Computed values

When Hf3Zr3FeBi2 (P-62m) is calculated with TPSS, the electronic density of states near the Fermi level (within about 0.2 eV) is 0.976 states/eV per atom.